DFT results

crystal, case, functional, remark, minimum Ru–Ru bond length [Å], d_max(Ru–Ru) [Å], substrate–adsorbate bond distance d(Ru–W) [Å]
clean Ru(0001) surface, "surface Ru atom (bonded to 9 Ru, and to W of the adsorbate; 0.1 Å above the adsorbate-free surface's top heavy atom) beside reacted WCl5 (split into Cl3W (on Ru) and 2 × Cl (on Ru)), coverage 0.99 per nm²", r2SCAN+rVV10, other products may be lower, 2.60, 2.90, 2.24